Calculations on orthorhombic LaNb8O14 (space group #55) with DFT (r2SCAN) yield an E_form of -2.78 eV per atom.

Calculations on tetragonal Zn3P2S8 (space group #118) with DFT (r2SCAN) yield an E_form of -0.58 eV per atom.

Calculations on orthorhombic Ba2BiInS5 (space group #36) with r2SCAN+rVV10 yield an E_form of -1.52 eV per atom.

Calculations on LaHf2N3 (space group P-3m1) with DFT-PBEsol yield an E_form of -1.79 eV per atom.